Simulation summary

| formula | space group | system | measured | method | remark | theoretical lowest direct band-gap energy E_dir [eV] |
|---|---|---|---|---|---|---|
| manganese dioxide (MnO2) | #58 | - | MnO2 (β, P42/mnm): band gap = 0.26 eV | HSE06 hybrid DFT | doubtful | 1.818 |
| BeSe3Te2Zn4 | #44 | ε_[010] = -1%, uniaxial | - | r2SCAN meta-GGA | - | 1.795 |
| CsNaPdH2 | I4mm | -0.75% biaxial strain in the (001) plane | - | HSE12s | - | 1.589 |
| GePt2SiTi2 | #115 | - | - | Hartree-Fock | - | 5.990 |
| Pb2CdSnTe4 | R-3m | - | - | PBE0 | - | 1.451 |
| GeHf2O8Zr | #121 | - | - | HSE06 hybrid DFT | - | 6.112 |
| BiLi2LuTe4 | #10 | - | - | WC | - | 1.372 |
| Ca4LaB3O10 | Cm | at 2.5 GPa | - | RS-DDH | - | 7.610 |